Simulation summary

formula, space group, case, method, result
La3Fe2B2N3, I4/mmm, "(100) surface, 3.6 Å film", r²SCAN, magnetization M 0.63 μB per atom
scandium bismuth oxide ScBiO3, "R-3, #148", "Vac_Sc (q = 0) center, 30 atoms per supercell", r²SCAN, average outward displacement of the defect's nearest neighbors 0.367 Å; max. displacement of host atoms 0.595 Å
zirconium tantalum molybdenum carbide Zr2Ta2MoC5, "Imm2, #44", -, GGA-PBEsol, min. optical phonon freq. at Γ (imag. as negative) 91.34 cm-1
lanthanum tin lead oxide La4SnPbO10, "P2/m, #10", -, HSE, bulk modulus B 154 GPa